First-principles data

Q: What does r2SCAN give for Na3Cr3NbS8 (space group R-3m)?
A: The μ_0M_s is 0.33 T and the spin polarization P at the Fermi energy is -100 %.

Task: estimate the r²SCAN+rVV10 result for Ra(OH)2·3H2O (space group #62).
Answer: mean Bader effective charge QB of Ra 1.72 e, mean Bader effective charge QB of O -1.32 e and mean Bader effective charge QB of H 0.61 e

Q: What does r2SCAN give for Sr2Ag2Sn3 (space group #12)?
A: The mean Bader effective charge QB of Sr is 1.35 e, the mean Bader effective charge QB of Ag is -0.62 e and the mean Bader effective charge QB of Sn is -0.49 e.

Task: estimate the r²SCAN+U result for Rb3WCl2F6 (space group P-3m1).
Answer: absolute value of the spin moment μS at the W site (SOC included) 0.41 Bohr magnetons

Task: estimate the r²SCAN+rVV10 result for C19H18FNO (space group P21).
Answer: number of electrons in occupied 2p states per C atom 2.8, centroid of the occupied C 2p PDOS (E_VBM = 0) -4.60 eV, number of electrons in occupied 1s states per H atom 0.7, centroid of the occupied H 1s PDOS (E_VBM = 0) -5.43 eV, number of electrons in occupied 2p states per O atom 4.6 and centroid of the occupied O 2p PDOS (E_VBM = 0) -2.91 eV

Task: estimate the r2SCAN result for Mg10Zn3Ga3 (space group P-62m).
Answer: color coordinate L* 93, a* (CIELAB colour) -1, colour coordinate b* 0.00 and CIELAB chroma C* 1

Task: estimate the r²SCAN+rVV10 result for BaInBi3 (space group Pmn21).
Answer: reflectance dip wavelength 530 nm and dip reflectivity R_dip 49 %

Task: estimate the r2SCAN result for Eu2Ta2O7Cl2 (space group #12).
Answer: conduction-band effective mass along b 16 m0, electron effective mass me* at 3° from a 23 m0 and me* at 3° from the ab-plane normal 28 m0

Task: estimate the r²SCAN+rVV10 result for Ca5Al2Bi6 (space group #55).
Answer: distance to the convex hull 0.0 meV per atom, cohesive energy per atom 3.37 eV per atom, ρ_calc 6.30 g/cc and SOC-corrected formation energy -0.742 eV per atom

Task: estimate the r2SCAN result for Ca5Pt2In (space group #140).
Answer: atomic volume 27.7 Å³ per atom

Task: estimate the r2SCAN result for Rh2ZrGa (space group #225).
Answer: interband part of Im ε(ω) at a photon energy of 0.5 eV 8.5, interband part of Im ε(ω) at a photon energy of 0.75 eV 11, interband part of Im ε(ω) at a photon energy of 1 eV 20, interband part of Im ε(ω) at a photon energy of 1.25 eV 19, interband part of Im ε(ω) at a photon energy of 1.5 eV 14 and interband part of Im ε(ω) at a photon energy of 2 eV 18

Q: What does r²SCAN+rVV10 give for Na2SnGeP2 (space group P3m1)?
A: The mean Bader effective charge QB of Na is 0.83 e, the mean Bader effective charge QB of Sn is 0.34 e, the mean Bader effective charge QB of Ge is 0.16 e and the mean Bader effective charge QB of P is -1.08 e.

Q: What does r2SCAN give for RbCu2OsCl8 (space group #2)?
A: The average on-site plus induced spin moment μs per Cu is 0.43 Bohr magnetons and the average on-site plus induced spin moment μs per Os is 2.11 Bohr magnetons.

Q: What does r2SCAN give for ScMgPdPt (space group #99)?
A: The average interband contribution to Im(ε) in the 800–2500 nm range is 25.

Q: What does r2SCAN give for Zr12In3Al (space group P4/mmm) (remark: metallic, and in good metals electrons carry most of the heat)?
A: The Pugh ratio (K/G) is 1.79, the vl is 5.02 km s⁻¹, the speed of sound (transverse waves) is 2.84 km s⁻¹, the Debye sound velocity vD is 3.16 km s⁻¹, the Debye temperature θD is 336 K and the κ_min is 0.76 W/mK.

Task: estimate the r²SCAN+U result for AlTi2VO6 (space group #1).
Answer: elastic tensor component C11 346 GPa, elastic tensor component C12 166 GPa, elastic tensor component C13 153 GPa, elastic tensor component C22 339 GPa, elastic tensor component C23 143 GPa and elastic tensor component C33 332 GPa